Simulation summary

HfO₂:Yb (Pca2₁, 6.25% cation-site substitution, 1.56% of O sites vacant for charge balance), stress-free, one SQS (Hf₃₀Yb₂O₆₃), homogeneous switching, polar layers become spacers and spacers become polar | r2SCAN (remark: the same calculation in r2SCAN+rVV10 missed its lab check; another path to the same state is lower; real films switch at far lower fields) | intrinsic coercive field from the maximum slope of the switching path, forward 14.2 MV/cm | E_c (intrinsic, max. path slope, backward) 12.8 MV/cm
polar Pca2₁ phase of ZrO₂ with 3.12 cat.% In and 3.12 cat.% Nb, σ = 0, Zr₃₀InNbO₆₄ SQS (one configuration), homogeneous P reversal through P4_2/nmc | r2SCAN (remark: the same calculation in r2SCAN+rVV10 missed its lab check; real films switch at far lower fields) | intrinsic coercive field from the maximum slope of the switching path, forward 9.6 MV/cm | E_c (intrinsic, max. path slope, backward) 9.8 MV/cm
polar orthorhombic Hf₀.₅Zr₀.₅O₂ (space group 29) with a cation-site Ce fraction of 9.38%, zero stress, one Zr₁₅Hf₁₄Ce₃O₆₄ SQS supercell, coherent switching, oxygen moving across the cation planes, Pbcm pathway | PBEsol (remark: the same calculation in r2SCAN+rVV10 missed its lab check; real films switch at far lower fields) | intrinsic coercive field from the maximum slope of the switching path, forward 15.4 MV/cm | E_c (intrinsic, max. path slope, backward) 15.4 MV/cm
Pca2₁ HfO₂, (011) film at +2% in-plane biaxial strain, single-domain switching, cross-plane oxygen motion through Pbcm | PBEsol (remark: the same calculation in r2SCAN+rVV10 missed its lab check; real films switch at far lower fields) | intrinsic coercive field from the maximum slope of the switching path, forward 16.9 MV/cm | E_c (intrinsic, max. path slope, backward) 16.9 MV/cm
wz-AlN with a cation-site Sc concentration of 25%, (0001) thin film, in-plane biaxial strain +3%, one Al₃₆Sc₁₂N₄₈ quasirandom supercell, homogeneous ferroelectric switching along the path through the planar h-BN-like configuration | LDA (remark: the same calculation in r2SCAN+rVV10 missed its lab check; real films switch at far lower fields) | intrinsic coercive field from the maximum slope of the switching path, forward 9.0 MV/cm | E_c (intrinsic, max. path slope, backward) 8.6 MV/cm
ZrO₂:Gd (Pca2₁, 6.25% cation-site substitution, 1.56% of O sites vacant for charge balance), +2% biaxially strained (111) film, disorder represented by a single Zr₃₀Gd₂O₆₃ SQS, concerted polarization flip, polar and spacer layers exchanging roles | PBEsol (remark: the same calculation in r2SCAN+rVV10 missed its lab check; real films switch at far lower fields) | intrinsic coercive field from the maximum slope of the switching path, forward 3.1 MV/cm | E_c (intrinsic, max. path slope, backward) 4.1 MV/cm
polar o-HfO₂ co-doped with cation-site La (6.25%) and anion-site F (3.12%), σ = 0, Hf₃₀La₂O₆₂F₂ SQS (one configuration), homogeneous P reversal through P4_2/nmc | LDA (remark: the same calculation in r2SCAN+rVV10 missed its lab check; the tetragonal structure is distorted; real films switch at far lower fields) | intrinsic coercive field from the maximum slope of the switching path, forward 15.2 MV/cm | E_c (intrinsic, max. path slope, backward) 15.4 MV/cm
Pca2₁ ZrO₂, (111) film at +3% in-plane biaxial strain, single-domain switching via the tetragonal structure | PBEsol (remark: the same calculation in r2SCAN+rVV10 missed its lab check; the tetragonal structure is no minimum here, so the path may pass by others; real films switch at far lower fields) | intrinsic coercive field from the maximum slope of the switching path, forward 4.8 MV/cm | E_c (intrinsic, max. path slope, backward) 4.8 MV/cm